DFT results

formula	symmetry	method	result
tin selenide (Sn$_2$Se$_3$)	Pnma	r²SCAN+SOC	VB spin splitting 0.00 meV; valence-band spin-splitting strength α$_v$ 0.00 eV Å; conduction-band spin splitting 0.00 meV; conduction-band spin-splitting coefficient α 0.00 eV Å
BaScTe$_2$F	P4/mmm	r²SCAN+SOC	VB spin splitting 0.00 meV; valence-band spin-splitting strength α$_v$ 0.00 eV Å; conduction-band spin splitting 0.00 meV; conduction-band spin-splitting coefficient α 0.00 eV Å
La$_2$(SeO$_4$)$_3$	R$\bar{3}$c	r²SCAN+SOC	VB spin splitting 0.00 meV; valence-band spin-splitting strength α$_v$ 0.00 eV Å; conduction-band spin splitting 0.00 meV; conduction-band spin-splitting coefficient α 0.00 eV Å
Ga$_3$AsS$_3$	Cm	r²SCAN+SOC	VB spin splitting 0.00 meV; valence-band spin-splitting strength α$_v$ 0.13 eV Å; conduction-band spin splitting 0.00 meV; conduction-band spin-splitting coefficient α 0.05 eV Å
C17H16INO2	P21	r²SCAN+SOC	VB spin splitting 3 meV; conduction-band spin splitting 0.00 meV
Ba$_2$CaS$_2$I$_2$	I4/mmm	r²SCAN+SOC	VB spin splitting 0.00 meV; valence-band spin-splitting strength α$_v$ 0.00 eV Å; conduction-band spin splitting 0.00 meV; conduction-band spin-splitting coefficient α 0.00 eV Å
C$_{21}$H$_{18}$Si	P$\bar{1}$	r²SCAN+SOC	VB spin splitting 0.00 meV; valence-band spin-splitting strength α$_v$ 0.00 eV Å; conduction-band spin splitting 0.00 meV; conduction-band spin-splitting coefficient α 0.00 eV Å
AgPSe$_3$F$_6$	C2/m	r²SCAN+SOC	VB spin splitting 0.00 meV; valence-band spin-splitting strength α$_v$ 0.00 eV Å; conduction-band spin splitting 0.00 meV; conduction-band spin-splitting coefficient α 0.00 eV Å
bismuth copper oxide (Bi$_3$CuO$_6$)	P2/m	r²SCAN+SOC	VB spin splitting 0.00 meV; valence-band spin-splitting strength α$_v$ 0.00 eV Å; conduction-band spin splitting 0.00 meV; conduction-band spin-splitting coefficient α 0.00 eV Å
CsRb3I4	Pm-3m	r²SCAN+SOC	VB spin splitting 0.00 meV; valence-band spin-splitting strength α$_v$ 0.00 eV Å; conduction-band spin splitting 0.00 meV; conduction-band spin-splitting coefficient α 0.00 eV Å
Y$_3$Ge$_6$N$_{11}$	P4bm	r²SCAN+SOC	VB spin splitting 0.00 meV; conduction-band spin splitting 0.00 meV
ordered ZnTe$_{0.5}$S$_{0.5}$	P$\bar{4}$m2	r²SCAN+SOC	VB spin splitting 0.00 meV; conduction-band spin splitting 0.00 meV
CsLi2Br2Cl	Cmcm	r²SCAN+SOC	VB spin splitting 0.00 meV; valence-band spin-splitting strength α$_v$ 0.00 eV Å; conduction-band spin splitting 0.00 meV; conduction-band spin-splitting coefficient α 0.00 eV Å
lanthanum molybdenum oxide (La$_2$MoO$_6$)	P2$_1$/c	r²SCAN+SOC	VB spin splitting 0.00 meV; valence-band spin-splitting strength α$_v$ 0.00 eV Å; conduction-band spin splitting 0.00 meV; conduction-band spin-splitting coefficient α 0.00 eV Å
Bi$_6$SeO$_{12}$	R$\bar{3}$	r²SCAN+SOC	VB spin splitting 0.00 meV; valence-band spin-splitting strength α$_v$ 0.00 eV Å; conduction-band spin splitting 0.00 meV; conduction-band spin-splitting coefficient α 0.00 eV Å
Rb3BiCd2O6	C2/m	r²SCAN+SOC	VB spin splitting 0.00 meV; valence-band spin-splitting strength α$_v$ 0.00 eV Å; conduction-band spin splitting 0.00 meV; conduction-band spin-splitting coefficient α 0.00 eV Å
intermetallic K$_2$LiAlBi$_2$	Ibam	r²SCAN+SOC	VB spin splitting 0.00 meV; valence-band spin-splitting strength α$_v$ 0.00 eV Å; conduction-band spin splitting 0.00 meV; conduction-band spin-splitting coefficient α 0.00 eV Å
BaSrH$_2$F$_6$	C2/c	r²SCAN+SOC	VB spin splitting 0.00 meV; valence-band spin-splitting strength α$_v$ 0.00 eV Å; conduction-band spin splitting 0.00 meV; conduction-band spin-splitting coefficient α 0.00 eV Å
C$_{14}$H$_{14}$IN$_3$O$_2$	P$\bar{1}$	r²SCAN+SOC	VB spin splitting 0.00 meV; valence-band spin-splitting strength α$_v$ 0.00 eV Å; conduction-band spin splitting 0.00 meV; conduction-band spin-splitting coefficient α 0.00 eV Å
BiPdO3	P21/m	r²SCAN+SOC	VB spin splitting 0.00 meV; valence-band spin-splitting strength α$_v$ 0.00 eV Å; conduction-band spin splitting 0.00 meV; conduction-band spin-splitting coefficient α 0.00 eV Å
Fr2TlYF6	Fm-3m	r²SCAN+SOC	VB spin splitting 0.00 meV; valence-band spin-splitting strength α$_v$ 0.00 eV Å; conduction-band spin splitting 0.00 meV; conduction-band spin-splitting coefficient α 0.00 eV Å
TlAsBr$_4$	C2/c	r²SCAN+SOC	VB spin splitting 0.00 meV; valence-band spin-splitting strength α$_v$ 0.00 eV Å; conduction-band spin splitting 0.00 meV; conduction-band spin-splitting coefficient α 0.00 eV Å
SrBi$_2$O(BO$_3$)$_2$	P6$_3$/m	r²SCAN+SOC	VB spin splitting 0.00 meV; valence-band spin-splitting strength α$_v$ 0.00 eV Å; conduction-band spin splitting 0.00 meV; conduction-band spin-splitting coefficient α 0.00 eV Å
magnesium palladium hydride (Mg$_2$PdH$_4$)	C2/c	r²SCAN+SOC	VB spin splitting 0.00 meV; valence-band spin-splitting strength α$_v$ 0.00 eV Å; conduction-band spin splitting 0.00 meV; conduction-band spin-splitting coefficient α 0.00 eV Å